[r²SCAN] CuBe2BS4 (space group Pmn21, #31): average volume per atom = 14.3 Å³/atom